Calculated properties

1. orthorhombic Co2Fe2Mn3 (Fmmm, no. 69), external pressure of 6 GPa: r²SCAN (remark: doubtful: the run may have ended in a false, metastable or unconverged electronic or spin state) maximum first-shell Fe–neighbour separation r_max 2.870 Å, volumetric change -13.36 %
2. Rh2O3(II)-type Fe2O3 (Pbcn), -2.25% biaxial strain in the (100) plane: r²SCAN maximum first-shell Fe–neighbour separation r_max 2.255 Å, ε⊥ (normal to the (100) plane) 2.806 %
3. monoclinic C5FeS5 (C2/c, no. 15), external pressure of 6 GPa: r²SCAN+rVV10 maximum first-shell Fe–neighbour separation r_max 1.775 Å, volumetric change -24.97 %
4. orthorhombic Ni8CoFe3 (Cmmm, no. 65), ε_biax = +0.5% in the (001) plane: PBEsol maximum first-shell Fe–neighbour separation r_max 2.477 Å, ε⊥ (normal to the (001) plane) -0.550 %
5. orthorhombic FeMnGe (Pmmn, no. 59): PBEsol maximum first-shell Fe–neighbour separation r_max 2.699 Å
6. orthorhombic Co2FeTi2 (Immm, no. 71): PBEsol maximum first-shell Fe–neighbour separation r_max 2.296 Å
7. monoclinic Ni4Pd4Fe (C2/m, no. 12), ε_biax = -1% in the (100) plane: PBEsol maximum first-shell Fe–neighbour separation r_max 2.662 Å, ε⊥ (normal to the (100) plane) 0.862 %
8. orthorhombic FeCaSi2 (Cmcm, no. 63), external pressure of 10 GPa: PBEsol maximum first-shell Fe–neighbour separation r_max 2.294 Å, volumetric change -8.703 %
9. orthorhombic Ni3Co3FeMn (Cccm, no. 66), ε_biax = +1% in the (001) plane: r²SCAN maximum first-shell Fe–neighbour separation r_max 2.521 Å, ε⊥ (normal to the (001) plane) -1.539 %
10. C10H10Fe (P21/c), at 2 GPa: HSE06+D3 maximum first-shell Fe–neighbour separation r_max 2.042 Å, volumetric change -12.30 %
11. orthorhombic FeUS3 (Cmcm, no. 63), +2.4% [001] uniaxial strain: PBEsol maximum first-shell Fe–neighbour separation r_max 2.288 Å, average transverse strain -1.073 %
12. orthorhombic MnCoFe (Pnma, no. 62), -1% [010] uniaxial strain: r²SCAN maximum first-shell Fe–neighbour separation r_max 2.464 Å, average transverse strain 0.236 %
13. orthorhombic sodium iron trifluoride (Cmcm, no. 63), -1% [010] uniaxial strain: PBEsol maximum first-shell Fe–neighbour separation r_max 2.087 Å, average transverse strain 0.385 %
14. monoclinic Fe2Sr2NaN3 (C2/c, no. 15), -4.5% [100] uniaxial strain: r²SCAN maximum first-shell Fe–neighbour separation r_max 1.928 Å, average transverse strain 1.529 %
15. orthorhombic NiFe13 (Amm2, no. 38): PBEsol (remark: doubtful) maximum first-shell Fe–neighbour separation r_max 2.496 Å
16. monoclinic Ni4PtFe3 (C2/m, no. 12), ε_biax = -1.5% in the (010) plane: PBEsol maximum first-shell Fe–neighbour separation r_max 2.600 Å, ε⊥ (normal to the (010) plane) 1.932 %
17. orthorhombic CoFe3 (Immm, no. 71), ε_biax = +4.5% in the (010) plane: r²SCAN maximum first-shell Fe–neighbour separation r_max 2.620 Å, ε⊥ (normal to the (010) plane) -3.049 %
18. orthorhombic Ni2Pd2PtFe3 (Amm2, no. 38): PBEsol maximum first-shell Fe–neighbour separation r_max 2.746 Å
19. FeB4 (Pnnm), +3% uniaxial strain along [010]: r²SCAN maximum first-shell Fe–neighbour separation r_max 2.216 Å, average transverse strain -0.758 %
20. orthorhombic CuCoFe2B4 (Imm2, no. 44): PBEsol maximum first-shell Fe–neighbour separation r_max 2.160 Å